First-principles data

In2Te4S in P-1, triclinic, temperature: 300, bands: hse06, carriers: electrons, doping: 19 by AMSET without the carriers' screening of phonons (r2SCAN's bands fitted to HSE06's, with spin-orbit coupling) → AMSET electron drift mobility at T = 300 K 183 cm²/Vs, AMSET electron mobility along the second-best axis at 300 K 161 cm²/Vs, Fröhlich scattering fraction for electrons in the impurity-free crystal at 300 K 97 %, Fröhlich scattering rate for electrons in the pristine material at 300 K 47.0 per ps, AMSET-calculated mobility at 300 K for an electron concentration of 10¹⁹ cm⁻³ 137 cm²/Vs, electrical conductivity at an electron concentration of 10¹⁹ cm⁻³ and 300 K (AMSET) 219 S/cm
sulvanite-type Cu3VTe4 in P-43m, temperature: 300, carriers: electrons, doping: 19 by AMSET, without screening, in r2SCAN with spin-orbit coupling → AMSET electron drift mobility at T = 300 K 26 cm²/Vs, n-type Seebeck coefficient S (10¹⁹ cm⁻³, 300 K, AMSET) -545 uV/K, peak n-type thermoelectric power factor S²σ at 300 K from AMSET 42.9 μW/(cm K²)
SrZn2Sb2 in Pnma, temperature: 300, bands: hse06, carriers: electrons, doping: 19 by AMSET without the carriers' screening of phonons (r2SCAN's bands fitted to HSE06's, with spin-orbit coupling) → AMSET electron drift mobility at T = 300 K 152 cm²/Vs, AMSET electron mobility along the second-best axis at 300 K 78 cm²/Vs, Fröhlich scattering fraction for electrons in the impurity-free crystal at 300 K 88 %, Fröhlich scattering rate for electrons in the pristine material at 300 K 39.4 per ps, AMSET-calculated mobility at 300 K for an electron concentration of 10¹⁹ cm⁻³ 133 cm²/Vs, electrical conductivity at an electron concentration of 10¹⁹ cm⁻³ and 300 K (AMSET) 213 S/cm
HgTe6 in C2, temperature: 300, carriers: electrons, doping: 19 by AMSET, without screening, in r2SCAN with spin-orbit coupling → AMSET electron drift mobility at T = 300 K 82 cm²/Vs, n-type Seebeck coefficient S (10¹⁹ cm⁻³, 300 K, AMSET) -343 uV/K, peak n-type thermoelectric power factor S²σ at 300 K from AMSET 38.8 μW/(cm K²)
Te4S in C2, monoclinic by AMSET without the carriers' screening of phonons (r2SCAN's bands fitted to HSE06's, with spin-orbit coupling) → AMSET electron drift mobility at T = 300 K 204 cm²/Vs, peak n-type thermoelectric power factor S²σ at 300 K from AMSET 14.8 μW/(cm K²), n-type Seebeck coefficient S (10¹⁹ cm⁻³, 300 K, AMSET) -227 uV/K, peak n-type ZT at 300 K with an assumed lattice thermal conductivity 0.34, AMSET electron mobility along the second-best axis at 300 K 194 cm²/Vs, Fröhlich scattering rate for electrons in the pristine material at 300 K 20.4 per ps
Cu4TiSe4 in P-43m, cubic, temperature: 300, bands: hse06, carriers: electrons, doping: 19 by AMSET without the carriers' screening of phonons (r2SCAN's bands fitted to HSE06's, with spin-orbit coupling) → AMSET electron drift mobility at T = 300 K 17 cm²/Vs, AMSET electron mobility along the second-best axis at 300 K 17 cm²/Vs, Fröhlich scattering fraction for electrons in the impurity-free crystal at 300 K 71 %, Fröhlich scattering rate for electrons in the pristine material at 300 K 25.9 per ps, AMSET-calculated mobility at 300 K for an electron concentration of 10¹⁹ cm⁻³ 9 cm²/Vs, electrical conductivity at an electron concentration of 10¹⁹ cm⁻³ and 300 K (AMSET) 15 S/cm
GaSiO2N in C2/m, temperature: 300, bands: hse06, carriers: electrons, doping: 19 by AMSET (r2SCAN's bands fitted to HSE06's, with spin-orbit coupling) → AMSET electron drift mobility at T = 300 K 315 cm²/Vs, AMSET electron mobility along the second-best axis at 300 K 299 cm²/Vs, Fröhlich scattering fraction for electrons in the impurity-free crystal at 300 K 84 %, Fröhlich scattering rate for electrons in the pristine material at 300 K 12.1 per ps, AMSET-calculated mobility at 300 K for an electron concentration of 10¹⁹ cm⁻³ 126 cm²/Vs, electrical conductivity at an electron concentration of 10¹⁹ cm⁻³ and 300 K (AMSET) 201 S/cm
Sr2CuBi in Fm-3m, temperature: 300, carriers: electrons, doping: 19 by AMSET, without screening, in r2SCAN with spin-orbit coupling → AMSET electron drift mobility at T = 300 K 909 cm²/Vs, n-type Seebeck coefficient S (10¹⁹ cm⁻³, 300 K, AMSET) -302 uV/K
Be3P2 (beryllium phosphide) in P2_13, cubic, temperature: 300, bands: hse06, carriers: electrons, doping: 19 by AMSET without the carriers' screening of phonons (r2SCAN's bands fitted to HSE06's, with spin-orbit coupling) → AMSET electron drift mobility at T = 300 K 138 cm²/Vs, AMSET electron mobility along the second-best axis at 300 K 138 cm²/Vs, Fröhlich scattering fraction for electrons in the impurity-free crystal at 300 K 65 %, Fröhlich scattering rate for electrons in the pristine material at 300 K 12.0 per ps, AMSET-calculated mobility at 300 K for an electron concentration of 10¹⁹ cm⁻³ 64 cm²/Vs, electrical conductivity at an electron concentration of 10¹⁹ cm⁻³ and 300 K (AMSET) 102 S/cm
SnGe3O8 in Cmmm, temperature: 300, carriers: electrons, doping: 19 by AMSET in r2SCAN with spin-orbit coupling → AMSET electron drift mobility at T = 300 K 346 cm²/Vs, n-type Seebeck coefficient S (10¹⁹ cm⁻³, 300 K, AMSET) -106 uV/K, peak n-type thermoelectric power factor S²σ at 300 K from AMSET 3.9 μW/(cm K²)
δ-gallium oxide, temperature: 300, bands: hse06, carriers: electrons, doping: 19 by AMSET (r2SCAN's bands fitted to HSE06's, with spin-orbit coupling) → AMSET electron drift mobility at T = 300 K 354 cm²/Vs, AMSET electron mobility along the second-best axis at 300 K 354 cm²/Vs, Fröhlich scattering fraction for electrons in the impurity-free crystal at 300 K 95 %, Fröhlich scattering rate for electrons in the pristine material at 300 K 17.3 per ps, AMSET-calculated mobility at 300 K for an electron concentration of 10¹⁹ cm⁻³ 197 cm²/Vs, electrical conductivity at an electron concentration of 10¹⁹ cm⁻³ and 300 K (AMSET) 316 S/cm [expt.: Ga2O3 (β, C2/m): electron mobility = 182 cm²/(V s)]
Zn2VN3 in Cmc2_1, orthorhombic, temperature: 300, carriers: electrons, doping: 19 by AMSET in r2SCAN → AMSET electron drift mobility at T = 300 K 109 cm²/Vs, n-type Seebeck coefficient S (10¹⁹ cm⁻³, 300 K, AMSET) -237 uV/K, peak n-type thermoelectric power factor S²σ at 300 K from AMSET 7.9 μW/(cm K²)